DFT results

intermetallic TiPtCuAl3 (Amm2, orthorhombic), at 3 GPa
functional: DFT-r2SCAN
longest center-to-vertex distance in the Al coordination polyhedron: 2.826 Å
volumetric change: -1.934 %

low-temperature Al11Mn4, +2.4% biaxial strain in the (100) plane
functional: DFT-PBE
longest center-to-vertex distance in the Al coordination polyhedron: 3.021 Å
εzz (z normal to the (100) plane): -1.294 %